Relaxed structures from a DFT study of interstitial H in amorphous In-Si-Zn oxide (In:Si:Zn = 3:1:2)

They can include metastable forms and reference structures, such as a clean host or a free molecule. Learned potentials proposed many of the starting structures, and made any amorphous part.

A periodic cell (HIn30O85Si10Zn20, charge +1), relaxed in r2SCAN:
146
Lattice="12.3342 0 0 0 12.3342 0 0 0 12.3342" pbc="T T T"
In 10.505 5.925 0.004
In 7.1 4.079 0.547
H 9.98 9.102 0.501
O 5.237 4.827 0.572
O 8.49 5.591 0.634
Zn 6.745 9.562 0.806
Zn 1.699 6.623 0.922
O 2.322 8.446 0.972
O 5.963 11.206 0.986
O 11.076 0.073 1.267
In 11.257 2.267 1.279
Zn 0.271 11.223 1.315
In 3.813 11.589 1.289
O 2.668 2.683 1.428
O 10.165 7.721 1.541
O 10.946 4.519 1.558
O 7.187 1.304 1.654
Zn 8.115 7.125 1.667
In 3.583 4.491 1.802
O 12.291 9.286 2.115
O 1.874 11.815 2.123
O 7.058 8.519 2.338
O 1.831 5.542 2.479
O 7.685 3.673 2.583
O 8.493 11.131 2.601
Zn 1.813 1.477 2.652
O 9.627 1.898 2.717
Zn 9.297 4.815 2.744
Si 11.182 8.229 2.713
Si 7.989 2.092 2.797
In 1.952 9.395 2.869
O 3.929 10.058 2.871
In 6.548 12.006 2.948
Zn 10.072 12.082 2.898
O 4.59 0.325 3.021
O 0.073 2.551 2.956
In 12.282 4.887 3.236
O 8.38 6.393 3.526
O 11.831 7.036 3.605
O 4.213 4.964 3.748
In 8.315 9.445 3.751
O 10.373 9.078 3.89
O 7.514 1.325 4.132
In 4.94 8.798 4.142
O 10.421 4.321 4.295
O 2.872 7.938 4.264
Zn 2.615 5.965 4.405
O 6.485 10.368 4.373
O 2.133 1.146 4.516
O 10.955 0.028 4.574
In 10.856 2.228 4.581
In 3.447 11.845 4.555
O 5.922 7.072 4.667
O 1.569 10.602 4.684
Si 7.508 6.782 4.83
O 0.972 4.764 5.068
Zn 0.589 12.332 5.233
In 5.385 4.733 5.414
O 8.27 8.092 5.477
In 1.868 2.956 5.71
In 11.04 8.101 5.684
O 3.942 3.082 5.8
O 7.518 5.473 5.817
O 0.026 1.961 5.911
O 4.154 10.089 5.874
O 4.938 0.548 5.96
Zn 7.875 1.651 6.022
In 2.222 9.043 5.977
In 9.492 4.761 6.133
Zn 9.964 11.717 6.128
In 6.251 11.318 6.216
O 9.517 2.637 6.279
O 6.378 2.876 6.272
Si 4.972 2.079 6.545
O 2.787 5.681 6.497
O 0.61 7.873 6.467
O 8.108 12.128 6.58
Zn 0.734 5.879 6.764
O 10.751 6.314 6.756
O 10.168 9.748 6.753
O 1.73 0.079 7.052
O 5.256 5.734 7.321
O 6.427 9.663 7.369
In 8.343 9.033 7.508
O 11.124 12.3 7.575
Si 3.714 6.176 7.714
O 1.618 2.996 7.827
O 3.447 7.793 7.765
In 0.203 1.451 7.928
O 1.812 9.902 7.898
O 4.682 2.107 8.133
In 4.513 9.507 8.103
O 8.99 4.703 8.23
Zn 9.422 2.752 8.276
Si 2.154 11.442 8.258
In 7.067 5.757 8.563
Zn 1.054 8.222 8.639
O 8.436 7.355 8.685
O 3.724 11.407 8.675
Zn 3.154 3.228 8.812
O 0.378 6.287 8.781
In 10.838 10.719 8.79
In 10.429 6.283 8.948
O 8.171 1.619 9.137
O 11.225 2.612 9.099
O 3.253 5.416 9.111
O 11.742 8.998 9.323
O 8.803 10.248 9.274
O 1.281 12.011 9.537
Zn 7.848 11.921 9.555
In 6.121 2.323 9.655
O 6.298 4.37 9.851
O 5.697 6.905 9.93
O 5.35 9.598 9.989
O 6.057 0.194 10.075
Si 11.538 3.329 10.525
O 10.823 4.785 10.521
In 1.363 5.607 10.485
Zn 4.414 11.496 10.534
O 11.214 12.017 10.508
O 3.951 3.082 10.551
Zn 8.814 8.681 10.582
O 1.996 8.27 10.675
O 10.174 7.326 10.791
Si 5.682 8.252 10.815
O 0.78 3.536 10.87
In 4.597 5.189 10.889
Zn 8.971 1.777 10.957
Si 0.447 11.958 10.96
In 12.034 8.646 11.344
O 8.427 12.302 11.494
O 7.215 2.508 11.601
O 10.661 2.464 11.648
O 7.114 8.484 11.602
O 0.962 0.868 11.846
In 2.658 2.086 11.8
O 3.354 10.407 11.845
O 0.557 10.566 11.813
O 4.467 8.038 11.893
Si 2.994 8.824 11.858
O 2.782 5.465 12.009
O 10.123 9.653 12.034
O 4.225 0.629 12.052
O 0.157 6.698 12.07
Zn 10.045 11.596 12.128
In 6.466 0.558 12.165

A periodic cell (HIn30O85Si10Zn20, charge +1), relaxed in HSE06:
146
Lattice="12.3342 0 0 0 12.3342 0 0 0 12.3342" pbc="T T T"
In 7.095 4.131 0.505
H 10.015 9.105 0.499
O 5.212 4.814 0.581
O 8.493 5.619 0.584
Zn 6.57 9.467 0.838
Zn 1.695 6.598 0.889
O 2.217 8.448 0.907
O 6.001 11.201 1.014
O 11.097 0.097 1.258
In 11.221 2.298 1.289
Zn 0.293 11.226 1.289
In 3.849 11.532 1.326
O 2.712 2.661 1.45
O 10.213 7.742 1.53
O 10.941 4.536 1.558
O 7.182 1.271 1.671
Zn 8.195 7.145 1.661
In 3.6 4.466 1.842
O 1.901 11.804 2.1
O 12.304 9.332 2.186
O 7.119 8.513 2.342
O 7.697 3.675 2.513
O 1.851 5.52 2.456
Zn 1.805 1.457 2.65
O 4.01 9.813 2.617
O 9.615 1.91 2.732
Si 11.216 8.227 2.722
O 8.524 11.167 2.736
Si 7.975 2.101 2.782
Zn 9.302 4.809 2.753
In 1.996 9.405 2.837
O 0.062 2.56 2.941
Zn 10.111 12.116 2.895
In 6.572 11.989 2.97
O 4.582 0.15 3.133
In 12.295 4.893 3.231
O 8.391 6.395 3.514
O 11.877 7.016 3.563
O 4.217 4.932 3.778
In 8.326 9.433 3.766
O 10.373 9.015 3.915
O 7.464 1.387 4.125
In 4.928 8.817 4.13
O 10.433 4.333 4.304
O 2.861 7.957 4.272
Zn 2.629 5.977 4.394
O 6.485 10.346 4.385
O 2.116 1.201 4.525
O 10.974 0.061 4.585
In 10.868 2.257 4.594
O 5.907 7.085 4.628
O 1.634 10.637 4.656
In 3.423 11.937 4.736
Si 7.484 6.783 4.794
O 0.987 4.772 5.064
Zn 0.575 0.02 5.232
In 5.385 4.725 5.435
O 8.234 8.082 5.477
In 1.861 2.979 5.741
O 7.494 5.455 5.749
In 11.022 8.111 5.715
O 0.02 1.99 5.934
O 3.936 3.075 5.853
In 2.199 9.059 5.946
O 4.147 10.097 5.861
O 4.958 0.559 6.04
Zn 7.877 1.691 5.995
In 9.461 4.788 6.12
Zn 9.972 11.723 6.13
In 6.295 11.334 6.192
O 9.514 2.674 6.275
O 6.373 2.894 6.299
O 0.598 7.888 6.444
O 2.807 5.695 6.495
O 8.122 12.171 6.542
Si 4.982 2.098 6.599
Zn 0.76 5.909 6.759
O 10.699 6.339 6.763
O 10.123 9.741 6.755
O 1.78 0.068 7.009
O 5.272 5.735 7.332
O 6.434 9.729 7.395
In 8.316 9.018 7.517
O 11.193 12.248 7.552
Si 3.728 6.176 7.719
O 1.625 2.949 7.848
O 3.468 7.787 7.782
In 0.196 1.445 7.934
O 1.829 9.901 7.861
In 4.51 9.516 8.069
O 4.711 2.131 8.183
O 8.946 4.727 8.211
Si 2.164 11.438 8.229
Zn 9.399 2.782 8.272
In 7.041 5.752 8.617
O 8.391 7.355 8.693
Zn 1.083 8.233 8.658
O 3.72 11.4 8.676
Zn 3.157 3.225 8.835
O 0.366 6.288 8.767
In 10.828 10.709 8.789
In 10.4 6.286 8.94
O 11.199 2.596 9.098
O 3.258 5.387 9.093
O 8.163 1.642 9.155
O 11.755 9.01 9.311
O 8.805 10.249 9.272
O 1.26 12.002 9.482
Zn 7.854 11.928 9.582
In 6.133 2.321 9.703
O 6.298 4.368 9.915
O 5.652 6.878 9.955
O 5.308 9.566 9.963
O 6.064 0.193 10.111
Si 11.505 3.336 10.511
O 10.752 4.773 10.495
In 1.341 5.588 10.456
Zn 4.425 11.471 10.538
O 11.227 12.022 10.485
O 3.939 3.061 10.584
O 1.991 8.294 10.631
Zn 8.79 8.689 10.606
O 0.732 3.569 10.847
O 10.164 7.331 10.768
Si 5.64 8.24 10.807
In 4.564 5.168 10.903
Si 0.46 11.953 10.925
Zn 8.962 1.791 10.974
In 12.034 8.639 11.317
O 8.451 12.312 11.504
O 7.209 2.504 11.641
O 7.063 8.488 11.59
O 10.657 2.477 11.657
O 1.013 0.857 11.787
In 2.727 2.018 11.848
Si 2.959 8.838 11.838
O 3.341 10.412 11.84
O 0.547 10.567 11.783
O 4.436 8.058 11.903
O 2.76 5.474 11.96
O 0.143 6.691 12.025
O 10.142 9.648 12.029
O 4.268 0.592 12.113
Zn 10.079 11.597 12.111
In 6.492 0.532 12.185
In 10.507 5.922 12.311

A periodic cell (HIn30O85Si10Zn20, charge +1), relaxed in r2SCAN:
146
Lattice="12.3342 0 0 0 12.3342 0 0 0 12.3342" pbc="T T T"
H 9.963 8.991 0.475
Zn 9.449 11.368 0.5
In 7.103 4.06 0.577
O 5.247 4.85 0.55
O 2.349 8.539 0.631
O 8.547 5.527 0.658
Zn 1.749 6.732 0.824
Zn 0.39 11.652 0.986
O 6.034 11.255 1.066
O 11.033 0.14 1.212
Zn 5.704 9.392 1.233
In 11.172 2.344 1.272
In 3.881 11.757 1.312
Zn 7.995 7.255 1.357
O 10.197 7.682 1.449
O 2.67 2.719 1.455
O 11.001 4.556 1.488
O 7.145 1.34 1.695
In 3.581 4.556 1.781
O 0.081 9.06 1.984
O 1.911 11.74 2.08
O 1.823 5.643 2.394
O 6.939 8.512 2.358
O 8.626 11.143 2.38
O 4.114 9.779 2.452
O 7.65 3.693 2.641
Si 11.21 8.189 2.639
Zn 1.795 1.573 2.719
O 9.612 1.937 2.702
Zn 9.261 4.923 2.671
In 2.002 9.53 2.728
Si 7.982 2.115 2.828
O 0.043 2.57 2.932
Zn 10.158 12.131 2.928
In 6.567 12.01 3.016
O 4.554 0.226 3.149
In 12.282 4.9 3.188
O 8.33 6.492 3.359
O 11.697 6.989 3.636
In 8.339 9.429 3.594
O 4.192 4.968 3.732
O 10.41 9.145 3.745
O 7.574 1.271 4.148
In 4.985 8.835 4.111
O 10.388 4.33 4.227
O 2.874 8.012 4.179
Zn 2.622 6.035 4.35
O 6.634 10.408 4.426
O 10.863 0.091 4.602
O 2.001 1.205 4.562
In 10.873 2.264 4.611
Si 7.516 6.807 4.716
O 5.917 7.082 4.667
O 1.574 10.661 4.664
In 3.375 12.026 4.77
O 0.969 4.781 5
In 5.431 4.722 5.352
O 8.338 8.077 5.387
Zn 0.449 12.242 5.389
In 11.008 8.067 5.567
O 4.175 10.198 5.593
O 7.545 5.468 5.675
In 1.852 3.014 5.79
O 3.955 3.062 5.816
In 2.314 9.093 5.933
O 5.007 0.562 6.011
O -0.001 2.035 6.013
Zn 7.84 1.527 6.066
In 9.482 4.752 6.076
Zn 9.823 11.683 6.1
O 6.418 2.882 6.246
O 9.457 2.613 6.252
O 2.777 5.603 6.427
O 0.621 7.938 6.386
In 6.018 11.11 6.418
Si 5.019 2.096 6.566
Zn 0.693 5.924 6.655
O 10.801 6.283 6.706
O 10.154 9.677 6.694
O 7.981 11.992 6.69
O 11.478 12.042 7.114
O 2.052 0.128 7.172
O 5.28 5.677 7.293
In 8.301 9.04 7.449
O 6.29 9.334 7.396
O 3.522 7.753 7.546
Si 3.72 6.128 7.612
O 1.639 2.952 7.9
O 1.878 9.939 7.863
In 0.254 1.343 7.99
O 4.772 2.13 8.164
Zn 9.437 2.793 8.239
O 8.993 4.73 8.181
Si 2.572 11.361 8.22
Zn 1.03 8.229 8.44
O 4.183 11.093 8.409
In 7.092 5.79 8.53
O 8.472 7.366 8.648
In 11.029 10.663 8.559
O 0.426 6.314 8.704
In 4.623 9.018 8.735
Zn 3.214 3.195 8.802
In 10.455 6.293 8.897
O 11.242 2.65 9.019
O 3.286 5.43 9.049
O 8.255 1.613 9.143
O 8.978 10.284 9.206
O 11.895 9.032 9.368
Zn 7.898 11.883 9.542
In 6.228 2.368 9.67
O 12.036 12.276 9.685
O 2.249 11.866 9.775
O 6.364 4.429 9.864
O 5.71 7.006 10.006
O 6.122 0.241 10.068
O 5.966 9.609 10.236
O 3.018 8.481 10.264
In 1.387 5.543 10.38
O 4.01 3.139 10.541
Si 11.575 3.322 10.458
O 10.901 4.803 10.475
Zn 8.902 8.77 10.549
Zn 4.445 11.663 10.454
O 10.241 7.37 10.736
Si 0.9 11.944 10.717
O 0.823 3.501 10.824
In 4.629 5.222 10.847
Zn 9.047 1.733 10.962
Si 6.099 8.217 11.039
In 11.956 8.736 11.416
O 8.501 12.275 11.498
O 10.735 2.441 11.586
O 7.295 2.504 11.609
O 0.564 10.629 11.624
O 1.177 0.775 11.816
In 2.734 2.172 11.812
O 7.506 8.123 11.814
Si 3.36 8.944 11.768
O 2.811 5.527 11.921
O 0.257 6.783 11.896
O 3.649 10.532 11.859
O 4.329 0.774 12.089
O 10.111 9.685 12.115
In 6.534 0.536 12.175
O 4.873 8.22 12.188
In 10.542 5.955 12.279

A periodic cell (HIn30O85Si10Zn20, charge +1), relaxed in HSE06:
146
Lattice="12.3342 0 0 0 12.3342 0 0 0 12.3342" pbc="T T T"
In 7.105 4.086 0.544
O 5.227 4.814 0.549
H 9.988 8.987 0.489
Zn 9.466 11.369 0.508
O 8.557 5.529 0.624
O 2.367 8.537 0.633
Zn 1.763 6.724 0.802
Zn 0.404 11.66 0.993
O 6.045 11.258 1.069
O 11.047 0.158 1.22
Zn 5.725 9.39 1.234
In 11.169 2.362 1.279
Zn 8.016 7.256 1.344
In 3.899 11.74 1.323
O 10.235 7.681 1.448
O 2.69 2.72 1.468
O 11.014 4.572 1.493
O 7.189 1.312 1.677
In 3.601 4.537 1.817
O 0.107 9.056 2.042
O 1.932 11.739 2.082
O 6.976 8.523 2.346
O 1.846 5.63 2.388
O 8.653 11.14 2.399
O 4.125 9.771 2.46
O 7.666 3.688 2.582
Zn 1.795 1.581 2.732
O 9.625 1.951 2.709
Zn 9.276 4.92 2.666
Si 11.23 8.175 2.655
In 2.022 9.527 2.736
Si 7.995 2.119 2.801
O 0.044 2.578 2.927
Zn 10.174 12.152 2.931
In 6.595 12.011 3.001
O 4.582 0.207 3.147
In 12.299 4.899 3.196
O 8.333 6.491 3.33
O 11.703 6.969 3.645
In 8.35 9.424 3.59
O 4.218 4.949 3.751
O 10.41 9.113 3.759
O 7.561 1.3 4.121
In 4.989 8.849 4.117
O 10.4 4.328 4.236
O 2.882 8.025 4.187
Zn 2.651 6.037 4.35
O 6.647 10.413 4.401
O 10.876 0.105 4.608
O 2.034 1.209 4.572
In 10.882 2.273 4.622
O 5.915 7.1 4.629
Si 7.505 6.806 4.675
O 1.607 10.67 4.67
In 3.392 12.021 4.746
O 0.983 4.759 5.007
In 5.44 4.701 5.369
O 8.32 8.064 5.37
Zn 0.464 12.251 5.415
O 7.532 5.447 5.602
In 11 8.062 5.575
O 4.192 10.208 5.585
In 1.844 2.993 5.802
O 3.941 3.068 5.856
In 2.327 9.097 5.928
O 4.987 0.559 6.025
Zn 7.842 1.551 6.031
O 0.004 2.004 6.01
In 9.459 4.767 6.062
Zn 9.827 11.676 6.091
O 9.458 2.637 6.246
O 6.399 2.873 6.241
O 2.791 5.647 6.418
O 0.618 7.943 6.366
In 6.052 11.129 6.368
Si 5.007 2.09 6.579
O 7.983 12.019 6.636
Zn 0.713 5.925 6.652
O 10.767 6.292 6.71
O 10.132 9.658 6.702
O 11.442 12.048 7.144
O 1.989 0.115 7.208
O 5.299 5.676 7.288
In 8.288 9.015 7.448
O 6.305 9.401 7.405
O 3.58 7.766 7.541
Si 3.743 6.144 7.606
O 1.624 2.937 7.898
O 1.895 9.915 7.85
In 0.227 1.348 8.004
O 4.782 2.126 8.177
Zn 9.419 2.8 8.233
O 8.957 4.736 8.161
Si 2.54 11.349 8.235
Zn 0.959 8.238 8.396
O 4.149 11.113 8.436
In 7.069 5.779 8.577
O 8.442 7.351 8.645
In 10.986 10.683 8.577
O 0.403 6.315 8.7
In 4.617 9.061 8.729
Zn 3.211 3.2 8.786
In 10.418 6.276 8.89
O 11.218 2.653 9.03
O 3.291 5.427 9.024
O 8.251 1.612 9.153
O 8.964 10.278 9.205
O 11.897 9.085 9.371
Zn 7.888 11.87 9.579
In 6.243 2.345 9.667
O 12.012 12.288 9.7
O 2.213 11.836 9.79
O 6.335 4.393 9.866
O 6.113 0.237 10.093
O 5.721 6.94 10.054
O 5.982 9.551 10.214
O 3.058 8.499 10.271
In 1.38 5.551 10.36
O 3.955 3.13 10.546
Si 11.542 3.34 10.462
O 10.834 4.804 10.469
Zn 4.404 11.693 10.46
Zn 8.893 8.763 10.556
O 10.248 7.373 10.712
Si 0.872 11.947 10.727
O 0.778 3.545 10.819
In 4.604 5.189 10.849
Zn 9.036 1.731 10.977
Si 6.095 8.181 11.042
In 11.945 8.739 11.394
O 8.498 12.273 11.512
O 7.279 2.504 11.618
O 10.72 2.462 11.602
O 0.535 10.638 11.636
O 1.176 0.784 11.811
In 2.744 2.155 11.84
O 7.504 8.112 11.812
Si 3.381 8.944 11.776
O 2.797 5.544 11.879
O 0.25 6.801 11.882
O 3.673 10.529 11.877
O 4.326 0.765 12.108
O 10.117 9.674 12.125
In 6.529 0.536 12.179
O 4.886 8.218 12.2
In 10.552 5.964 12.271

A periodic cell (HIn30O85Si10Zn20, charge +1), relaxed in r2SCAN:
146
Lattice="12.3342 0 0 0 12.3342 0 0 0 12.3342" pbc="T T T"
In 7.074 4.135 0.629
O 5.198 4.854 0.551
O 8.559 5.55 0.721
Zn 1.713 6.683 0.811
O 2.339 8.499 0.775
O 5.971 11.271 1.144
O 11.167 0.1 1.206
In 11.212 2.301 1.24
Zn 0.315 11.179 1.161
Zn 5.747 9.382 1.317
In 3.834 11.726 1.315
O 2.644 2.667 1.402
Zn 8.164 7.378 1.352
O 11.03 4.504 1.464
O 10.287 7.577 1.469
O 7.024 1.373 1.786
In 3.542 4.49 1.768
O 0.044 9.245 2.072
O 1.891 11.74 2.124
O 1.82 5.609 2.399
O 6.97 8.474 2.416
O 4.127 9.84 2.543
Zn 1.696 1.451 2.623
O 9.589 1.879 2.641
Si 11.227 8.194 2.64
O 7.668 3.713 2.666
Zn 9.271 4.948 2.662
O 8.512 11.141 2.686
In 2.043 9.48 2.802
Zn 10.097 12.082 2.767
Si 7.973 2.13 2.852
O 0.039 2.499 2.93
In 6.645 11.978 3.085
In 12.26 4.904 3.179
O 4.569 0.199 3.268
H 4.402 1.149 3.393
O 8.415 6.509 3.47
O 11.849 7.024 3.601
O 4.161 4.893 3.73
In 8.313 9.395 3.707
O 10.384 9.057 3.792
O 7.559 1.345 4.205
O 10.39 4.26 4.206
O 2.882 8.011 4.216
In 4.972 8.845 4.199
O 2.57 1.524 4.306
Zn 2.617 6.015 4.319
O 6.528 10.37 4.506
In 10.905 2.169 4.567
O 10.721 12.312 4.578
O 5.897 7.04 4.67
O 1.478 10.656 4.731
Si 7.509 6.797 4.768
O 0.92 4.721 5.005
In 3.184 12.065 5.072
In 5.423 4.755 5.357
Zn 0.167 11.948 5.424
O 8.243 8.098 5.479
In 1.954 3.007 5.635
In 10.946 8.065 5.604
O 7.527 5.447 5.721
O 4.09 10.225 5.687
O 0.214 1.682 5.751
O 5.02 0.606 6.045
O 4.057 3.169 5.96
In 2.288 9.037 5.989
Zn 7.895 1.542 6.12
In 9.48 4.699 6.052
Zn 9.758 11.616 6.126
O 9.592 2.551 6.265
O 6.503 2.884 6.398
O 2.75 5.672 6.373
O 0.569 7.91 6.364
In 6.01 11.144 6.433
Zn 0.646 5.883 6.632
Si 5.086 2.126 6.66
O 10.769 6.255 6.671
O 10.072 9.687 6.754
O 7.958 12.009 6.753
O 2.175 0.038 7.015
O 5.245 5.72 7.284
O 11.462 12.032 7.283
O 6.175 9.429 7.521
Si 3.682 6.151 7.59
O 3.476 7.778 7.572
In 8.194 9.04 7.551
O 1.663 2.953 7.742
In 0.336 1.361 7.842
O 1.737 9.903 7.86
O 4.743 2.077 8.235
O 9.008 4.66 8.158
Zn 9.482 2.751 8.255
Si 2.352 11.342 8.253
Zn 0.851 8.201 8.395
In 7.076 5.719 8.467
O 8.42 7.268 8.531
O 0.375 6.273 8.666
In 10.856 10.654 8.71
Zn 3.188 3.231 8.763
In 4.504 9.018 8.848
O 3.865 11.089 8.784
In 10.384 6.278 8.889
O 11.318 2.532 9.001
O 3.243 5.417 9.007
O 8.202 1.68 9.149
O 8.818 10.272 9.261
O 11.761 8.969 9.359
O 1.445 12.091 9.42
Zn 7.897 11.97 9.553
In 6.151 2.383 9.758
O 6.318 4.454 9.863
O 6.136 0.259 10.149
O 5.64 7.055 10.051
O 5.844 9.654 10.345
O 11.353 12.042 10.312
Si 11.616 3.278 10.424
O 10.93 4.753 10.422
In 1.355 5.565 10.356
O 2.958 8.407 10.38
O 3.968 3.146 10.526
Zn 4.566 11.561 10.59
O 10.106 7.285 10.734
O 0.865 3.485 10.758
In 4.59 5.246 10.845
Zn 8.921 8.886 10.822
Si 0.565 11.945 10.828
Zn 8.986 1.885 10.958
Si 6.031 8.238 11.11
In 11.825 8.703 11.43
O 8.529 0.069 11.495
O 10.744 2.444 11.565
O 7.246 2.556 11.677
O 0.69 10.54 11.658
O 1.066 0.816 11.773
In 2.689 2.119 11.758
O 2.771 5.527 11.901
O 0.235 6.775 11.87
O 7.436 8.153 11.881
Si 3.302 8.914 11.867
O 3.551 10.512 11.91
O 10.182 9.759 12.008
Zn 10.155 11.619 12.004
O 4.314 0.746 12.118
In 6.597 0.524 12.253
In 10.543 5.911 12.263
O 4.831 8.234 12.289

A periodic cell (HIn30O85Si10Zn20, charge +1), relaxed in HSE06:
146
Lattice="12.3342 0 0 0 12.3342 0 0 0 12.3342" pbc="T T T"
In 7.076 4.161 0.602
O 5.181 4.823 0.556
O 8.567 5.555 0.685
Zn 1.73 6.666 0.792
O 2.354 8.489 0.775
O 11.177 0.109 1.211
Zn 0.331 11.189 1.162
O 5.982 11.272 1.159
In 11.201 2.315 1.252
Zn 8.188 7.383 1.333
Zn 5.76 9.376 1.317
In 3.852 11.707 1.336
O 2.67 2.663 1.416
O 11.039 4.517 1.472
O 10.318 7.576 1.461
O 7.045 1.354 1.777
In 3.569 4.466 1.814
O 0.059 9.244 2.102
O 1.91 11.737 2.122
O 1.847 5.587 2.391
O 7.016 8.491 2.391
O 4.13 9.824 2.548
Zn 1.704 1.458 2.638
O 9.595 1.887 2.646
O 7.683 3.71 2.612
Si 11.246 8.179 2.644
Zn 9.284 4.949 2.655
O 8.534 11.153 2.745
Si 7.978 2.135 2.828
In 2.053 9.473 2.802
Zn 10.116 12.1 2.783
O 0.035 2.501 2.927
In 6.663 11.981 3.082
In 12.278 4.902 3.183
O 4.582 0.188 3.285
H 4.41 1.133 3.408
O 8.413 6.513 3.437
O 11.866 7.005 3.59
In 8.319 9.388 3.705
O 4.192 4.88 3.754
O 10.386 9.02 3.798
O 7.542 1.372 4.181
O 10.402 4.266 4.215
O 2.878 8.02 4.221
In 4.963 8.86 4.212
O 2.555 1.502 4.333
Zn 2.644 6.012 4.321
O 6.524 10.369 4.487
O 10.744 0.003 4.59
In 10.91 2.187 4.579
O 5.893 7.065 4.633
Si 7.495 6.8 4.723
O 1.494 10.656 4.731
O 0.94 4.705 5.006
In 3.191 12.053 5.083
In 5.438 4.723 5.379
Zn 0.185 11.963 5.44
O 8.231 8.086 5.459
O 7.514 5.431 5.643
In 10.934 8.063 5.612
In 1.941 2.985 5.656
O 4.095 10.222 5.689
O 0.195 1.699 5.777
O 4.033 3.161 5.988
In 9.454 4.717 6.039
In 2.285 9.038 5.98
O 5.008 0.599 6.068
Zn 7.891 1.562 6.084
Zn 9.768 11.613 6.123
O 9.578 2.58 6.259
O 6.476 2.882 6.366
O 2.758 5.699 6.375
O 0.558 7.914 6.351
In 6.036 11.154 6.4
Zn 0.659 5.886 6.626
Si 5.072 2.12 6.667
O 10.739 6.263 6.673
O 7.96 12.03 6.699
O 10.055 9.676 6.752
O 2.153 0.014 7.002
O 5.261 5.717 7.282
O 11.453 12.03 7.301
In 8.186 9.033 7.546
O 6.189 9.48 7.531
Si 3.7 6.158 7.588
O 3.519 7.783 7.57
O 1.66 2.916 7.754
In 0.305 1.366 7.86
O 1.761 9.88 7.85
O 8.964 4.679 8.139
O 4.768 2.087 8.245
Si 2.33 11.333 8.246
Zn 9.457 2.772 8.251
Zn 0.802 8.203 8.368
In 7.044 5.741 8.533
O 8.396 7.272 8.531
O 0.353 6.271 8.663
In 10.838 10.671 8.726
Zn 3.195 3.231 8.756
In 4.488 9.055 8.838
O 3.834 11.106 8.806
In 10.35 6.257 8.883
O 11.29 2.533 9.013
O 3.25 5.409 8.989
O 8.198 1.687 9.165
O 8.815 10.28 9.245
O 11.779 9.02 9.368
O 1.402 12.073 9.395
Zn 7.891 11.967 9.589
In 6.165 2.373 9.766
O 6.298 4.434 9.881
O 5.653 7.008 10.076
O 6.129 0.261 10.177
In 1.345 5.569 10.339
O 5.833 9.62 10.328
O 11.343 12.049 10.326
Si 11.585 3.29 10.43
O 10.859 4.744 10.418
O 2.988 8.425 10.384
O 3.942 3.13 10.534
Zn 4.543 11.573 10.603
O 10.123 7.283 10.708
O 0.821 3.525 10.755
Zn 8.925 8.878 10.812
Si 0.557 11.947 10.822
In 4.57 5.22 10.852
Zn 8.977 1.881 10.978
Si 6.025 8.217 11.103
In 11.826 8.705 11.418
O 8.522 0.066 11.514
O 10.737 2.454 11.584
O 1.09 0.822 11.738
O 7.236 2.558 11.69
O 0.683 10.551 11.66
In 2.714 2.101 11.786
O 2.761 5.541 11.854
O 0.232 6.783 11.858
O 7.435 8.153 11.86
Si 3.321 8.909 11.874
O 3.572 10.503 11.936
O 10.189 9.754 11.99
Zn 10.156 11.615 12.018
O 4.317 0.731 12.148
In 6.592 0.523 12.263
In 10.553 5.918 12.254
O 4.844 8.225 12.293
